DFT results

HSE06 (relaxed in HSE06) run on interstitial H in amorphous InGaZnO4, mean over samples, Fermi level at the conduction band minimum, against ½H2 (remark: a learned potential made the glass; the activation energy is too high, to judge by measurements) finished: lowest formation energy plus long-range migration barrier (charge +1) = 0.36 eV